PBE predicts that intermetallic IrCo₄ in C2/m has an atomic volume of 11.7 Å^3/atom.
PBEsol predicts that the (100) surface of Sr2ZrTiO6 in I4/m (5.6 Å film) has an ionisation energy of 5.44 eV.
PET-OMAD-S (machine-learned potential) predicts that Si4SnGe3 in P-43m has a VRH shear modulus G of 41.51 GPa, a Hill-averaged Young's modulus of 104.2 GPa, a formation energy referenced to the F4̄3m phases of SiSn and SiGe of 23.51 meV/atom, a VRH Poisson's ratio of 0.255, an estimated Vickers hardness (empirical correlation) of 6.268 GPa and a polycrystalline longitudinal sound velocity of 5.528 km s⁻¹.
CHGNet 0.3.0+D3(BJ) (machine-learned potential) gives the (100) surface plane of HfGeO₄ in Cmmm (9.8 Å thick) a surface energy γ of 1.13 J/m2.
revPBE predicts that the (101) surface plane of potassium iron arsenide KFe₂As₂ in I4/mmm (3.6 Å thick) has a workfunction of 4.18 eV.
HSE06@PBE predicts that a film, in (001) orientation, of zinc fluoride ZnF₂ (thickness ≈ 8 Å) has a calculated bandgap energy of 5.99 eV.
MACE-MPA-0 (machine-learned potential) gives neutral V(S) (next to 2 Cd and 2 Mg) in MgCd₅S₃Te₃ in Pm (24-atom supercell, elemental reference states) an energy of formation of 3.06 eV.
PBEsol+D3(BJ) gives a sheet of Bi3SbSe6 (remark: doubtful) an E_vac − E_CBM of 5.23 eV.